Calculations on Na2HgF6 [Pnnm] with HSE06 hybrid DFT yield a theoretical electronic band gap of 2.60 eV.
With r2SCAN meta-GGA, we obtain for BaRh2Sn2 [P4/nmm] a barium electric field gradient (V_zz) of 1.33 ×10²¹ V/m², a Ba quadrupolar asymmetry parameter η_Q of 0.00, an absolute value of the nuclear quadrupole coupling constant of barium of 7.57 MHz and a highest-frequency Ba NQR line of 3.78 MHz.
With r2SCAN meta-GGA, we obtain for Co2ZrAl [Fm-3m] an average Co Bader charge of -1.33 e, an average Zr Bader charge of 1.44 e and an average Al Bader charge of 1.23 e.
Calculations on Rb2NaMnBr6 [Fm-3m] with r2SCAN+U+rVV10 yield an intensity reflection coefficient at 450 nm of 11 %, an intensity reflection coefficient at 550 nm of 7 %, an intensity reflection coefficient at 633 nm of 5 % and an intensity reflection coefficient at 650 nm of 4 %.